When rhombohedral MgAl2S4 (magnesium thioaluminate) [R-3m] is calculated with r²SCAN+rVV10, the modulus of elasticity in shear is 24 GPa and the Young's modulus is 60 GPa.

When CaAlTaO5 [C2/c] is calculated with r²SCAN+rVV10, the formation energy from the elements is -3.36 eV per atom.

When geikielite (MgTiO3) [R-3] (gap: HSE06, wavelength: 589, thickness: 500) is calculated with r²SCAN with independent particles and HSE06's gap, where absorption reaches 1 per μm, the threshold energy hν for an absorption coefficient of 1 per micron is 5.43 eV.

When MgCdSn2P4 [I-4] is calculated with r²SCAN+rVV10, the highest principal lattice thermal conductivity (LTC) at 300 K from an r2SCAN phonon BTE calculation is 14.57 W/(m·K).

When monoclinic ordered ZrSe1.5S1.5 [Pm] is calculated with r²SCAN+rVV10, the magnetization M is 0.00 Bohr magnetons per atom.

When rhombohedral Ag3SbTe3 [R-3] is calculated with Boltzmann equation in r²SCAN+rVV10, the average phonon broadening relative to mode frequency at 300 K from the BTE with the r2SCAN functional is 15.00 %.

We ran r²SCAN+rVV10 on orthorhombic Bi2Zr [Pnnm] and found that its plasma frequency along the a axis is 1.22 eV, its plasma frequency along the b axis is 1.81 eV, its ħω_p,c is 1.50 eV and its maximum plasma frequency over all directions is 1.81 eV.

We ran r²SCAN+rVV10 on YNiSb [F-43m] and found that its formation energy from the elements is -1.00 eV per atom.

We ran r2SCAN on orthorhombic Ga6Fe6Mn [Immm] and found that its V/N is 13.7 Å^3/atom.

When rhombohedral Co4Fe5Ge [R-3m] is calculated with r2SCAN, the formation energy from the elements is -0.18 eV per atom.

When wurtz-kesterite SnZnLi2S4 is calculated with a fit to the RPA's screening (on r²SCAN's bands), the screening wave vector is 1.21 Å⁻¹.

When tetragonal Al4ThC4 [I4/m] is calculated with r2SCAN, the density ρ is 5.72 g cm⁻³, the formation energy ΔEcp relative to the most competing phases is -28 meV/atom and the cohesive energy is 5.97 eV per atom.

When orthorhombic AlZnTa [Cmcm] is calculated with r2SCAN, the V/N is 14.9 Å^3/atom.

We ran HSE06 on orthorhombic PbCaBa [Pnma] and found that its calculated energy gap is 0.58 eV.

In experiments on In2Se3 (α1, hexagonal), the thermal conductivity is 1.05 W/(m K) (300 K, lattice part). We ran Boltzmann equation in PBEsol on γ-In2Se3 [P61] (temperature: 300) and found that its isotropic average of κph at T = 300 K from the Peierls-Boltzmann equation at the PBEsol level is 1.09 W/(m·K), its PBEsol Boltzmann-transport lattice thermal conductivity κl along the lowest-κ direction at 300 K is 1.09 W/(m·K), its PBEsol-BTE phonon thermal conductivity anisotropy factor (maximum/minimum) at T = 300 K is 1.00, its PBEsol-BTE average phonon linewidth normalized by frequency at 300 K is 3.00 % and its relative contribution of phonon coherences to the lattice thermal conductivity at 300 K (BTE, PBEsol) is 13.00 %.

When Li2Ni3F8 [P4332] is calculated with r²SCAN+U, the density ρ is 3.89 g cm⁻³ and the formation energy ΔEcp relative to the most competing phases is 38 meV/atom.